Computed values

[vdW-DF-cx] tetragonal InNbTa₂ [No. 123]: formation enthalpy = 0.03 eV/atom
[PBEsol] Ba3SrZn2Bi2Sb2 [Pm]: formation enthalpy = -0.78 eV/atom
[r2SCAN] tetragonal Zr₄Si₄Se₃S [No. 107]: formation enthalpy = -1.24 eV/atom
[HSE06] cubic Co₃VS₄ [No. 215]: formation enthalpy = -0.30 eV/atom
[r2SCAN] trigonal Al₂Ga₄N₃P₃ [No. 156]: formation enthalpy = -0.55 eV/atom
[SevenNet-0 (machine-learned potential)] rhombohedral CaGeF₆ [No. 166]: formation enthalpy = -2.92 eV/atom
[HSE06] Ge3Sn [R3m] (remark: doubtful: it includes the strain energy of another functional's geometry): formation enthalpy = 0.06 eV/atom
[PET-OMat-S (machine-learned potential)] monoclinic Au₅Rh₃Ta₄ [No. 8]: formation enthalpy = -0.20 eV/atom